r2SCAN ΔSCF on HSE06 geometries gives a Si atom (bonded to 3 N at 1.76 to 1.78 Å; 1.8 Å from the defect's centre; 6.5 Å into the amorphous Si3N4 from the interface) at an N vacancy (charge -3; 6.2 Å into the amorphous Si3N4 from the interface) in a stack of SiO₂ on the Si₃N₄ substrate (remark: atoms' shifts narrowly missed their lab check; one small model of the interface; not converged with the cell's size; the frozen core made Si's shifts 12% too large in test molecules) a Si 2p BE shift (reference: mean peak position inside the amorphous Si₃N₄, defect absent) of -2.79 eV.
HSE06 on r2SCAN geometries predicts that an O atom (bonded to 1 In and 3 Ga at 2.03 to 2.15 Å) in amorphous phase of In-Ga-Zn-O with 1:2:1 cation stoichiometry (quenched sample no. 7, free of defects) (remark: such values missed their lab check; a learned potential made the glass) has a ¹⁷O NMR quadrupolar coupling parameter C_Q of 2.51 MHz.
RPBE//rev-vdW-DF2 gives the reaction HfHCpN* → HfHN* + (Cp)* on Hf/N-terminated HfN(100) (remark: this method puts whole depositions too far uphill) a reaction energy with each species adsorbed separately of 1.16 eV.
optB86b-vdW on r2SCAN geometries predicts that an yttrium substitutional on titanium in TiRu (Pm3̄m, No. 221) (Δμi ≤ 0 and vacancy E_f ≥ 0 as the only bounds on the rich limits, no limits from other compounds) (remark: not checked against measurements) has a solution energy of Y under Ru-rich conditions, relative to bulk Y of 0.17 eV and a solution energy of Y under Ti-rich conditions, relative to bulk Y of 1.70 eV.
rev-vdW-DF2 predicts that the band of the rock of CH3 bonded to three Ru (the higher in wavenumber of 2 such; one mode per cell) at the reacting site after the step AlMe3 → AlMe2* + Me* on Ru(0001), with a quarter layer of O in hcp hollows (2×2) (1.0 nm² cell) (remark: not checked against measurements; the product may have lower forms) has an absolute IR intensity A per cell (E-field perpendicular to the surface) of 0.2 km/mol.
r2SCAN on r2SCAN+rVV10 geometries predicts that the reaction Ge-O + NH3 → Ge-NH2 + H-O of one molecule with one Ge-O bond in amorphous phase of GeO₂ (local geometry of one site selected for a low transition state: Ge–O 1.77 Å, Ge–O–Ge 114°, 4 O nearest neighbours at the attacked Ge, 2 Ge at the leaving O) (remark: barely checked against measurements; a learned potential made the glass; probably about 0.2 eV too low, to judge by coupled cluster on molecules) has a reaction barrier measured from the free molecule and the empty glass of 0.14 eV and a ΔE‡ relative to the molecule's lowest minimum beside the bond of 0.62 eV.
HSE06 predicts that the complex formed by an aluminum substitutional on titanium and a nitrogen substitutional on oxygen in anatase TiO₂ (charge +1, spin 1/2, about Cs symmetry, nucleus: Ti with 6 O at 1.91 to 1.97 Å, 4.3 Å from the atom with the most spin, mean of 2 alike) has an isotropic hyperfine parameter a for ⁴⁷Ti of -0.90 MHz, a ⁴⁷Ti anisotropic hyperfine coupling b (A∥ = a + 2b) of -0.12 MHz, a ⁴⁷Ti QCC of 11.0 MHz, an asymmetry parameter of the electric-field-gradient (EFG) tensor of 0.45 and a Voronoi spin population of the atom of 0.000 electrons.
PBE0-D3(BJ) on r2SCAN+rVV10 geometries predicts that the reaction As-As + HCl → As-Cl + H-As of one molecule with one As-As bond in amorphous phase of As₂Se₃ (one bond chosen as typical (2.48 Å), attacked As coordinated by 2 Se and 1 As, leaving As by 2 Se and 1 As, angles to the bond 97°, 102°) (remark: not checked against measurements; a learned potential made the glass) has an E(pre-reaction complex) − E(empty glass) − E(free molecule) of -0.26 eV.